DFT results

Formula & Symmetry & Functional & Result & experiment \\
\hline
NiMoO$_4$ (nickel molybdate) & I4$_1$md & r²SCAN+U & magnetic moment per atom 0.33 μB/atom & - \\
O$_4$SSr$_2$W & P$\bar{1}$ & r²SCAN & volumetric mass density 5.20 g/cc; energy relative to the most stable decomposition products 61 meV per atom; cohesive energy 5.96 eV per atom & - \\
Be$_2$SiO$_4$ (beryllium silicate) & I$\bar{4}$2d & r²SCAN, harmonic & minimum optical phonon frequency at q = 0 (r2SCAN, imaginary given as negative) 304 cm^-1; r2SCAN frequency of the highest-lying Γ phonon before the LO-TO correction 951 cm^-1; r2SCAN frequency of the softest cell-doubling mode (imaginary shown as negative) 175 cm^-1; largest imaginary phonon frequency (r2SCAN, given as negative, 0 if none) 0 cm^-1; max. phonon freq. (r2SCAN) 1102 cm^-1; phonon DOS centroid (r2SCAN) 593 cm^-1 & - \\
In3B4 & C2/m & r²SCAN & ΔE$_f$ 0.05 eV per atom & - \\
barium copper aluminum arsenide (BaCuAlAs$_2$) & I$\bar{4}$m2 & r²SCAN & theoretical lowest direct bandgap 0.33 eV & - \\
Al$_4$CrCu$_8$GeO$_{14}$ & Cm & r²SCAN+U & volumetric mass density 5.51 g/cc & - \\
bismuth manganese tin sulfide (Bi$_2$MnSnS$_6$) & P$\bar{1}$ & r²SCAN+rVV10 & ΔE$_f$ -0.57 eV per atom & - \\
BaCuO$_2$ (barium cuprate) & Pnma & r²SCAN+U & magnetic moment per atom 0.00 μB/atom & - \\
O$_7$RuSi$_2$ & P2 & r²SCAN+rVV10 & max. atomic moment 0.69 Bohr magnetons; magnetization 0.00 T; abs(P(E$_F$)) 0.00 % & - \\
Mn$_2$Ru$_2$Al intermetallic & I4/mmm & r²SCAN & max. atomic moment 3.45 Bohr magnetons; magnetization 0.00 T; abs(P(E$_F$)) 0.00 %; energy of the lowest non-ferromagnetic order relative to the ferromagnetic state -213 meV per magnetic atom & - \\
tetragonal calcium metasilicate perovskite & I4/mcm & r²SCAN & ΔE$_f$ -3.08 eV per atom & CaSiO3 (phase not stated): formation enthalpy -1628.4 kJ/mol (298 K) \\
orthorhombic silver indium diselenide & - & r²SCAN+rVV10 & volumetric mass density 5.72 g/cc; energy relative to the most stable decomposition products -15 meV per atom; cohesive energy 3.30 eV per atom & AgInSe2 (I-42d): cohesive energy 3.122 eV per atom (heat of atomization); AgInSe2 (chalcopyrite, I-42d): density 5.81 g/cm³ (X-ray) \\